Calculated properties

Calculations on In6SbAs4P [Cm] with GGA-PBEsol yield a longitudinal speed of sound in a polycrystal of 3.986 km/s, a transverse speed of sound in a polycrystal of 2.125 km/s and an elastic Debye temperature of 230.9 K. Calculations on a (001)-oriented intermetallic ThPd surface [Pnma] (film thickness 5.8 Å) with r2SCAN+SOC yield a work function of 2.96 eV. Calculations on the point defect Al(Si) in ZrSiO4 [F-43m] (1 in every 4 substituted) with GGA-PBEsol yield a net spin moment of the cell of 1 μB and a largest spin moment on one atom of 0.113 μB. With GGA-PBEsol, we obtain for the point defect N(C)^0 in Zr3CN2 [P-3m1] (36-atom supercell, elemental reference states) a defect formation energy of -2.05 eV.